lanthanum palladium germanide (La3Pd4Ge2) (C2/m)
functional: DFT (r2SCAN)
mean Bader charge (La): 1.60 e
mean Bader charge (Pd): -0.91 e
mean Bader charge (Ge): -0.59 e

YIrGa3 (Pm-3m)
functional: DFT (r2SCAN)
mean Bader charge (Y): 1.62 e
mean Bader charge (Ir): -1.51 e
mean Bader charge (Ga): -0.04 e

CsRbTiO3 (C2/c)
functional: DFT (r2SCAN)
mean Bader charge (Cs): 0.84 e
mean Bader charge (Rb): 0.83 e
mean Bader charge (Ti): 2.23 e
mean Bader charge (O): -1.30 e

intermetallic ZrMnRh4Zn2 (P4/mmm)
functional: DFT (r2SCAN)
mean Bader charge (Zr): 1.71 e
mean Bader charge (Mn): 0.86 e
mean Bader charge (Rh): -0.80 e
mean Bader charge (Zn): 0.31 e

double perovskite Ba2HoSbO6
functional: DFT (r2SCAN)
mean Bader charge (Ba): 1.58 e
mean Bader charge (Ho): 2.18 e
mean Bader charge (Sb): 3.05 e
mean Bader charge (O): -1.40 e

cobalt nickel germanide (Co2NiGe2) (Pmma)
functional: DFT (r2SCAN)
mean Bader charge (Co): -0.12 e
mean Bader charge (Ni): -0.08 e
mean Bader charge (Ge): 0.16 e

YSb3Se6 (P21/m)
functional: r2SCAN+rVV10
mean Bader charge (Y): 1.94 e
mean Bader charge (Sb): 1.01 e
mean Bader charge (Se): -0.83 e

calcium nickel boride (Ca5Ni15B4) (P63/mmc)
functional: DFT (r2SCAN)
mean Bader charge (Ca): 1.30 e
mean Bader charge (Ni): -0.36 e
mean Bader charge (B): -0.30 e

cesium indium bromide (CsIn2Br3) (Pmc21)
functional: r2SCAN+rVV10
mean Bader charge (Cs): 0.83 e
mean Bader charge (In): 0.67 e
mean Bader charge (Br): -0.73 e

yttrium rhodium antimonide (YRhSb2) (P4/nmm)
functional: DFT (r2SCAN)
mean Bader charge (Y): 1.70 e
mean Bader charge (Rh): -0.75 e
mean Bader charge (Sb): -0.47 e

potassium thallium silver bromide (KTlAgBr5) (C2/c)
functional: r2SCAN+rVV10
mean Bader charge (K): 0.87 e
mean Bader charge (Tl): 1.05 e
mean Bader charge (Ag): 0.52 e
mean Bader charge (Br): -0.49 e

Ca3Ni8Cu (R3m)
functional: DFT (r2SCAN)
mean Bader charge (Ca): 1.26 e
mean Bader charge (Ni): -0.46 e
mean Bader charge (Cu): -0.08 e

strontium indium fluoride (SrIn2F6) (C2/c)
functional: DFT (r2SCAN)
mean Bader charge (Sr): 1.73 e
mean Bader charge (In): 1.53 e
mean Bader charge (F): -0.80 e

intermetallic TaAu5 (C2/m)
functional: DFT (r2SCAN)
mean Bader charge (Ta): 1.40 e
mean Bader charge (Au): -0.28 e

TiFe4P2 (P42/mnm)
functional: DFT (r2SCAN)
mean Bader charge (Ti): 1.50 e
mean Bader charge (Fe): 0.23 e
mean Bader charge (P): -1.21 e

Pa2NHSe2 (Ibam)
functional: DFT (r2SCAN)
mean Bader charge (Pa): 2.20 e
mean Bader charge (N): -1.59 e
mean Bader charge (H): -0.63 e
mean Bader charge (Se): -1.09 e